crystal	symmetry	method	remark	mixing enthalpy with respect to P$\bar{4}$m2 La$_{2}$CdZnSb$_{2}$O$_{2}$ and P$\bar{4}$m2 La$_{2}$CdZnP$_{2}$O$_{2}$ [meV per atom]
La$_{2}$CdZnSbPO$_{2}$	I2$_{1}$2$_{1}$2$_{1}$	hybrid DFT (HSE06)	doubtful: it includes the strain energy of another functional's geometry	18.76